ZrSi3C4 (Amm2, #38) by PBEsol → effective mass of electrons 0.46 m_0
Ba4As2HBr (R-3m, #166) by rev-vdW-DF2 → effective mass of electrons 0.58 m_0